DFT results

## MoTe₂, freestanding sheet, bilayer, parallel stacking, Te above a hollow site
HSE06@PBE results
calculated direct band gap: 1.587 eV